First-principles data

LDA gives Sr₂RuTaO₆ in P4/mmm (uniaxial [110] strain of +2.25%) a density of states within about 0.2 eV of the Fermi level of 0.357 states/eV per atom, a spin polarisation near the Fermi level of -13.77 % and a largest spin moment on one atom of 0.601 μB.
AM05 gives CrNbCSi in R3m a density of states within about 0.2 eV of the Fermi level of 0.931 states/eV per atom, a mean Fermi velocity of 2.591 10⁵ m/s, a spin polarisation near the Fermi level of -10.62 % and a largest spin moment on one atom of 0.341 μB.
LDA predicts that IrPt₂Te₆ in C2/m has a density of states within about 0.2 eV of the Fermi level of 0.235 states/eV per atom.
r²SCAN gives TiFeH2 in Pmma a density of states within about 0.2 eV of the Fermi level of 0.327 states/eV per atom, a spin polarisation near the Fermi level of 32.52 % and a largest spin moment on one atom of 1.819 μB.
PBEsol predicts that ZrNbN₂ in P4/mmm has a density of states within about 0.2 eV of the Fermi level of 0.435 states/eV per atom, a shear modulus (Hill average) of 159.5 GPa, a Young's modulus (Hill average) of 406.2 GPa, an elastic constant C11 of 499.4 GPa, an elastic constant C12 of 277.4 GPa and an elastic constant C13 of 120.6 GPa.
PBE+D3 predicts that PbCdSe₂ in P6̄m2 (remark: doubtful) has a density of states within about 0.2 eV of the Fermi level of 0.038 states/eV per atom.
SCAN gives Ni₂CoAl in P3m1 (2.5 GPa) a density of states within about 0.2 eV of the Fermi level of 0.632 states/eV per atom, a mean Fermi velocity of 3.578 10⁵ m/s, a spin polarisation near the Fermi level of -20.87 % and a largest spin moment on one atom of 1.404 μB.
PBEsol predicts that Fe₃Co in Cmmm (uniaxially strained by +1.6% along [100], zero transverse strain) has a density of states within about 0.2 eV of the Fermi level of 0.845 states/eV per atom, a mean Fermi velocity of 3.256 10⁵ m/s, a spin polarisation near the Fermi level of -10.04 %, a largest spin moment on one atom of 2.448 μB, an energy relative to the unstrained cell of 1.939 meV/atom and a uniaxial stress, positive in tension of 4.039 GPa.
PBEsol gives LuS in F4̄3m a density of states within about 0.2 eV of the Fermi level of 0.475 states/eV per atom, a mean Fermi velocity of 6.146 10⁵ m/s and an energy relative to the rocksalt structure of 481.5 meV/atom.
PBE predicts that WTi4C5 in R-3m (+3.6% uniaxial strain along [0001]) has a density of states within about 0.2 eV of the Fermi level of 0.217 states/eV per atom, an energy relative to the unstrained cell of 17.92 meV/atom and a uniaxial stress, positive in tension of 15.73 GPa.
LDA predicts that CoNiSi₂Bi₂ in R3m has a density of states within about 0.2 eV of the Fermi level of 0.468 states/eV per atom.
LDA gives SnSi₂CGe₂ in Imm2 (uniaxially strained by +2.4% along [010], zero transverse strain) a density of states within about 0.2 eV of the Fermi level of 0.023 states/eV per atom, an energy relative to the unstrained cell of 6.550 meV/atom and a uniaxial stress, positive in tension of 4.679 GPa.
r2SCAN+SOC gives Th₂Al in I4/mcm a density of states within about 0.2 eV of the Fermi level of 0.906 states/eV per atom.
rev-vdW-DF2 predicts that NbN in Fm3̄m (at the lattice parameters of HfN) has a density of states within about 0.2 eV of the Fermi level of 0.542 states/eV per atom.
TPSS predicts that Pd3In2Bi2 in C2/m (on the lattice of Ni3In2Bi2) has a density of states within about 0.2 eV of the Fermi level of 0.382 states/eV per atom.
WC predicts that ordered Ba₀.₅Ca₀.₅MnBi₂ in P4mm (remark: not the ground state; doubtful) has a density of states within about 0.2 eV of the Fermi level of 0.652 states/eV per atom.